Simulation summary

| Formula | Space group | Case | Theory | Remark | Result |
|---|---|---|---|---|---|
| gas-phase protolysis MnCp2 + CH3C(O)OH → Mn(CH3C(O)O)Cp + CpH | - | - | PW6B95-D3(BJ)//ωB97X-D3(BJ) | the same calculation in ωB97M-V missed its lab check on transition metals' reaction enthalpies; a ground state's spin is unsure | molar reaction enthalpy Δ_rH at T = 298 K -28.2 kJ/mol |
| the aqueous conversion of [Mg(H3SiO4)(OH)(H2O)4] (octahedral, singlet, ligand bound by 1 O, protonated at O ×3) to [Mg(H3SiO4)(OH)(H2O)3] (trigonal bipyramidal, singlet, ligand bound by 1 O, protonated at O ×3) | - | balanced by liquid water; ligand, in any protonation state: silicate | PBE0-D3(BJ)/SMD//B3LYP-D4 with no outer waters | not checked against measurements | ΔG°(25 °C) 0.9 kJ/mol |
| Si–N bond cleavage by H3PO4 together with H3O⁺ in the silicon nitride cluster model Si(NHSiH3)3-NH2 in aqueous solution | - | 3 additional explicit water molecules, 1 M preassociated etchant, associative pathway | ωB97M-V/SMD//B3LYP-D4 | this method missed its lab check; the change with temperature is unreliable; ωB97M-V's Si-N barriers are far below those from measured etch rates | ΔG‡(160 °C, largest rise from reactants or any earlier minimum) 30.1 kJ/mol; common logarithm of the transition-state theory (TST) rate per bond per second with 1 molar pre-associated etchant at 160 °C 9.3 |
| wurtzite ZnO | P63mc | Ag on Zn's site next to N on O's site, in its lowest form at each charge | r2SCAN meta-GGA | its two charges lie on unlike sites or axes; one charge would lose its carrier to a band; not checked against measurements | trap level E_t − E_v (2+/0) -0.18 eV; linear pressure coefficient of ε(+2/0) − E_VBM -49 meV/GPa; pressure coefficient of the depth of the (+2/0) charge transition level below the conduction band edge 60 meV/GPa |
| Pca2_1 Hf0.5Zr0.5O2 (101) slab in vacuum (7 cation layers) | - | P ∥ c, alternating Hf/Zr planes, unpassivated | r2SCAN+rVV10 | not checked against measurements; it may have no barrier to the lower form; only metastable | vacuum level difference between the polar faces (positive minus negative) -1.91 eV |
| Ti-doped InAs (F-43m, 5.6×10²⁰ cm⁻³, 3.12% of In sites substituted) | - | neutral dopant array, unrelaxed cell (undoped r2SCAN+rVV10 lattice), site symmetry -42m, SOC off | LAK on r2SCAN geometries | not checked against measurements; another form is close in energy, and other methods may prefer it | magnetic moment per impurity atom 1 μB; local spin moment m_Ti 0.85 μB; local magnetic moment on the neighbors of Ti -0.08 μB |
| gaseous SiF3(acac) | - | name: (acetylacetonato)trifluorosilane | binary-encounter-Bethe (BEB) theory on G0W0 levels//ωB97X-D3(BJ) | this method missed its lab check | maximum total electron-impact ionization cross section 19.9 Å² |
| isolated Cr atom on suspended defect-free single-layer 2H-WSe2, strained 4% biaxially in tension | - | at the energy maximum along the penetration reaction coordinate | r2SCAN+rVV10 | the top is a crossing of two electronic states | E_def(sheet) 3.01 eV |
| gas-phase abstraction step Al(CH3CH(CH3)O)(CH3)2 + H → Al(CH3CH(CH2)O)(CH3)2 + H2 | - | - | PBE0-D3(BJ)//ωB97X-D3(BJ) | - | molar reaction enthalpy Δ_rH at T = 298 K -0.9 kJ/mol |
| MgO | Fm-3m | Ga on Mg's site next to a vacancy of O, charge 0, spin 1/2, about C4v symmetry, nucleus: Mg with 5 O at 2.06 to 2.11 Å, 2.86 Å from the atom with the most spin, mean of 4 alike | r2SCAN on HSE06 geometries | the isotropic part lacks core polarization | A_iso(²⁵Mg) -6.42 MHz; axial component b of the ²⁵Mg hyperfine tensor (A_∥ = A_iso + 2b) -0.84 MHz |
| Mg_Ni substitutional defect at the Σ9 (221)[1-10] symmetric tilt GB in NiAl (CsCl type) | - | ground-state solute position, one solute per 0.74 nm² of boundary | r2SCAN meta-GGA | - | solute-to-nearest-Ni distance for the Mg solute 2.39 Å; solute-to-nearest-Al distance for the Mg solute 2.58 Å; Bader charge of the Mg solute 1.55 e; V_Voronoi of the Mg solute 12.7 Å3 |
| a-Ga2O3 | - | reaction Ga-O + H2S → Ga-SH + H-O of one molecule with one Ga-O bond, local geometry of one site picked for low-energy transition and final states: 1.79 Å bond from the attacked Ga (4 O ligands) to the leaving O (bound to 2 Ga, 103° apart) | PBE0-D3(BJ) on r2SCAN+rVV10 geometries | the same calculation in r2SCAN+rVV10 missed its lab check on reaction energies; a learned potential made the glass; other bonds change too; the search is unsure in glasses with a metal; the molecule falls apart with next to no barrier; the attacked bond doesn't fully break | energy change on reaction, starting from the free gas and the gas-free glass (negative when favoured) -1.15 eV |